crystal & case & method & remark & result \\
\hline
amorphous InGaZnO4 (cooled at 3 K/ps) & Ga atom (bonded to 4 O; 2.72 Å from the defect) at an O vacancy (charge +2; the missing O was bonded to 1 In and 2 Ga; nearest metals Ga at 2.2 Å, In at 2.5 Å, Ga at 2.7 Å, Ga at 3.2 Å and In at 3.7 Å) & r2SCAN & not checked against measurements; a learned potential made the glass; includes a lasting rearrangement of the glass; without the cell's charged background, about 0.2 eV higher per unit of positive charge; with the core hole its sign may differ & initial-state chemical shift of the Ga 1s binding energy from its mean in the defect-free film 0.29 eV; initial-state chemical shift of the Ga 1s XPS binding energy from the same atom's defect-free value 0.34 eV \\
Al(CH$_{3}$CH(CH$_{2}$)CH$_{3}$)2F* → Al(CH$_{3}$CH(CH$_{2}$)CH$_{3}$)F* + CH$_{3}$CH(CH$_{2}$)CH$_{3}$* on the Al-terminated Al$_{3}$Ti(110) surface & - & harmonic transition-state theory on RPBE//rev-vdW-DF2 & - & log10 of the forward rate coefficient in s⁻¹ at 200 °C 9.3; log10 of the forward rate coefficient in s⁻¹ at 300 °C 9.8; log10 of the forward rate coefficient in s⁻¹ at 400 °C 10.1; log10 of the site-normalized backward rate constant in s⁻¹ at unit coverages, 300 °C 6.0; log10 of the reactive sticking coefficient at 300 °C -7.6 \\
a free-standing (001) film of 4 cation layers cut from θ (C2/m) Al2O3 & indexed on a 11.8 × 2.9 × 5.6 Å cell, bare & one-shot HSE06 on r2SCAN+rVV10 orbitals and geometries & not checked against measurements; it may have no barrier to the lower form; only metastable; the k-mesh can miss a band edge & mean IE of the two faces 8.64 eV; average electron affinity (EA) of the top and bottom surfaces 3.11 eV; calculated VBM–CBM gap (counting any surface states) 5.53 eV \\
Y in place of Al at the 180° domain wall on (10-10) in wurtzite AlN & the zigzag inversion boundary IDB*, at +4% biaxial strain across the polar axis, charge 0, one defect per 94 Å² of wall, wall moving held flat & r2SCAN on r2SCAN+rVV10 geometries & not checked against measurements & barrier to the wall stepping through the defect in the more favorable direction 2.019 eV; E$_{a}$ for the wall step through the defect, harder direction 2.237 eV; overall barrier to wall passage through the defect, lower-barrier direction 2.228 eV; ΔE$_{barrier}$ for the DW to pass the defect, overall, harder direction 2.237 eV; activation energy for motion of an equal area of pristine domain wall 2.039 eV \\
gas-phase oxidative-addition pathway from RhCl(CO)$_{2}$ + CH$_{3}$CH$_{2}$I to Rh(C$_{2}$H$_{5}$)ClI(CO)$_{2}$ & - & ωB97X-D3(BJ) & - & r_C–I (broken bond, product geometry) 3.44 Å; C–I Mayer bond order in the product (broken bond) 0.00; Rh-C distance in the product (new bond) 2.06 Å; Mayer bond order of the product's new rhodium–carbon bond 1.04; Rh-I distance in the product (new bond) 2.59 Å; Mayer bond order of the product's new rhodium–iodine bond 0.99 \\
short-circuited SrRuO$_{3}$/BaTiO$_{3}$/SrRuO$_{3}$ (001) capacitor with a tetragonal P4mm film and RuO$_{2}$-terminated electrodes & monodomain ferroelectric of 17 cation planes with BaO terminations, cubic-perovskite-type SrRuO$_{3}$ epitaxially strained to it, atomically sharp interfaces & PBEsol with a finer k-mesh on r2SCAN+rVV10 geometries & the same calculation in HSE06 missed its lab check; sensitive to spin; a band edge may be pinned at the Fermi level & electron barrier height for polarization directed away from the interface 0.79 eV; φ$_{Bn}$ at the interface where P points from the film into the electrode 0.11 eV; depth of the valence-band maximum below the electrode Fermi level (P away from the interface) 1.01 eV; hole SBH at the interface on the head side of the polarization vector 1.70 eV \\
non-crystalline In–Ga–Zn oxide with [In]:[Ga]:[Zn] = 1:1:4 & O atom (bonded to 1 In, 1 Ga and 2 Zn at 1.87 to 2.19 Å), defect-free quenched configuration #4 & r2SCAN with semicore states & such values missed their lab check; a learned potential made the glass & ¹⁷O quadrupolar coupling constant C_Q -1.82 MHz \\
interstitial O$_{2}$ molecule in a-InGaZnO of composition In:Ga:Zn = 1:2:1 & site beside a cavity, triplet O$_{2}$ when q = 0, no metal–O bond at either end, n-type limit with E$_{F}$ at the CBM, vs. O$_{2}$ gas & HSE06 & a learned potential made the glass; not checked against measurements, and a related check on crystals missed; without dispersion; one site in one model & defect formation energy, q = 0 0.83 eV; defect formation energy, q = -1 0.07 eV \\